DFT results

r²SCAN predicts that SrPdGa2 (R-3m) has a density of states within about 0.2 eV of the Fermi level of 0.752 states/eV per atom and a mean Fermi velocity of 4.799 10⁵ m/s.
r²SCAN predicts that the (110) surface of CoPd2Al3 (P4/mmm) (6.2 Å film) has a density of states within about 0.2 eV of the Fermi level of 0.461 states/eV per atom, a spin polarisation near the Fermi level of -13.11 % and a largest spin moment on one atom of 1.227 μB.
PBEsol+DMFT gives MgZn3V2O8 (R-3m) a largest lasting moment of a d shell in the paramagnet of 0.970 μB and a largest instantaneous moment of a d shell of 1.540 μB.
PBEsol gives a (11-20)-oriented surface of Ni3C (P6322) (11.3 Å film) a work function of 4.67 eV.